With r2SCAN, we obtain for MnO8Sc2Te (Cmmm) (spins alternating (010) planes) a largest atomic spin magnetic moment of 2.871 Bohr magnetons, a median photon energy hν for optical transitions of 6.454 eV and a total energy relative to the ferromagnetically initialized calculation of -2.23 meV per Mn atom. Calculations on Y3NiCd2 (P-3m1) (on the lattice of Y3PtCd2) with r2SCAN yield an average nearest-neighbor distance ⟨dNN⟩ of 3.099 Å and an average Ni-site bond length (8 nearest neighbors) of 3.114 Å.